According to r²SCAN, δ-YH2 [Fm-3m] has a density of 4.29 g/cm³, an energy above competing phases of -28 meV/atom, a cohesive energy of 3.73 eV/atom and a states at Fermi level of 0.22 per eV per atom. In the lab, it shows a density of 4.41 g/cm³.
At the r²SCAN level, GaKO2 [Pna21, No. 33] shows an electronic permittivity by r2SCAN of 2.93.
At the PBEsol level, aurostibite (AuSb2) shows a coherence length without defects of 3550 nm, a product of λ and the phonons' mean square energy of 43 meV², a London penetration depth without defects of 48 nm and a logarithmic mean energy of the phonons that couple of 7.4 meV.
At the r²SCAN level, Bi3LiO4I2 [Amm2, No. 38] shows a magnetic moment of 0.00 μB per atom.
At the r²SCAN level, TiAlRbO4 [P21, No. 4] shows a magnetic moment of 0.00 μB per atom.
At the r²SCAN level, Ga3U [Pm-3m, No. 221] shows a density of 9.63 g/cm³, an energy above competing phases of -65 meV/atom, a cohesive energy of 3.89 eV/atom and a states at Fermi level of 0.41 per eV per atom. Experimentally, Ga3U (Pm-3m) has a density of 9.686 g/cm³ (Cu3Au type, X-ray density).
According to r²SCAN, Zn4LiP3 [R-3m, No. 166] has a density of 4.32 g/cm³, an energy above competing phases of 31 meV/atom and a cohesive energy of 2.59 eV/atom.
At the r²SCAN, from the optical spectrum level, Li2Ag2Al [R-3m] shows a plasma energy of the free electrons of 7.68 eV.
According to r²SCAN, Zr3I2Br4 [Cm] has a density-of-states mass of the electrons of 1.34 mₑ, an electron mass in the lightest direction of 0.57 mₑ, an electron mass in the heaviest direction of 1.12 mₑ, an electrons' distance to the next band at their edge of 0.13 eV, a density-of-states mass of the holes of 1.93 mₑ and a hole mass in the lightest direction of 0.45 mₑ.
At the r²SCAN+rVV10 level, In4Ca3N2 [I4/mmm, No. 139] shows a spin polarisation of the current, negative for the minority spin of 0.0 %, a root-mean-square Fermi velocity of 9.14 10⁵ m/s, a lowest plasma frequency of any direction of 0.75 eV, a resistivity times mean free path of 20.7 10⁻¹⁶ Ω m², a resistivity times mean free path, along the best axis of 13.9 10⁻¹⁶ Ω m² and a resistivity times mean free path, along the worst axis of 604.9 10⁻¹⁶ Ω m².
At the r²SCAN+D4 level, Bi2Li2SiTe5 [P1, No. 1] shows a volume of 29.3 Å³ per atom.
At the r²SCAN level, PdCo2CaO6 [C2/m, No. 12] shows a volume of 11.7 Å³ per atom.